[r2SCAN, from the Fermi surface] ZrAg₂ (space group P6/mmm): average plasma frequency = 5.18 eV
[r2SCAN+rVV10, from the Fermi surface] Nb₄PTe₄ (space group Pbam): average plasma frequency = 1.48 eV
[r2SCAN, from the Fermi surface] Tl4Pb2Bi (space group Immm): average plasma frequency = 6.34 eV
[r2SCAN, from the Fermi surface] Sr₇Ru₃O₁₃ (space group P4/mmm): average plasma frequency = 2.37 eV
[r2SCAN+rVV10, from the Fermi surface] KBa₃Hf₂Nb₂O₁₂ (space group P4̄m2): average plasma frequency = 2.52 eV
[r2SCAN, from the Fermi surface] MgCu₄As₂ (space group P4₂/mnm): average plasma frequency = 3.16 eV
[r2SCAN, from the Fermi surface] Ni2ZnGe (space group Fm-3m): average plasma frequency = 6.94 eV
[r2SCAN, from the Fermi surface] Au₆Sn₅ (space group C2/c): average plasma frequency = 4.57 eV
[r2SCAN, from the Fermi surface] CoAl₄ (space group Cmmm): average plasma frequency = 4.68 eV
[r2SCAN, from the Fermi surface] SrCa₂ (space group Immm): average plasma frequency = 3.67 eV
[r2SCAN+rVV10, from the Fermi surface] LaTe3 (space group Cmcm): average plasma frequency = 5.77 eV
[r2SCAN, from the Fermi surface] LiHf₂S₄ (space group Fd3̄m): average plasma frequency = 2.81 eV